First-principles data

| crystal | space group | system | theory | remark | result |
|---|---|---|---|---|---|
| AlCo4O8Si | No. 216 | uniaxial [111] strain of -1.2% | GGA-PBE | - | lattice parameter a 8.204 Å; ρ 5.038 g/cm³; mean NN distance 1.807 Å; minimum distance from O to its nearest neighbors 1.675 Å; maximum distance from O to its first-shell neighbors 1.777 Å; ⟨ε⊥⟩ 0.388 % |
| ordered Ta0.5Nb0.5Co2 | No. 216 | uniaxial [001] strain of -2.4% | GGA-PBE | - | density of states N(E) averaged over approximately EF ± 0.2 eV 1.518 states/eV per atom; spin polarization near EF -11.87 %; maximum site-projected spin moment 0.251 Bohr magnetons; E(ε) − E(0) 6.433 meV per atom; uniaxial stress (tension positive) -6.618 GPa |
| YInAlGaO6 | R3 | - | GGA-PBEsol | - | average volume per atom 11 A^3/atom |
| AlMn2O4 | No. 74 | +1.5% (001) biaxial strain | GGA-PBE | doubtful | density of states N(E) averaged over approximately EF ± 0.4 eV 0.338 states/eV per atom |
| AgGa | Pm-3m | on the lattice of IrGa | r²SCAN | without LO-TO splitting | top zone-centre optical mode 194 1/cm |
| HfS4Sn | No. 166 | - | GGA-PBE | - | lattice parameter a 4.457 Å; c-axis length 23.34 Å; ρ 5.278 g/cm³; mean NN distance 2.665 Å; smallest separation between any tin atom and another atom 2.867 Å |
| AlGa5N6 | No. 146 | - | GGA-PBEsol | - | lattice parameter a 5.490 Å; c-axis length 15.47 Å; ρ 5.669 g/cm³; mean NN distance 1.923 Å |
| beta-Ga2O3 | C2/m | - | WC | doubtful: it includes the strain energy of another functional's geometry | ΔE (vs. R-3c phase) 44.86 meV per atom |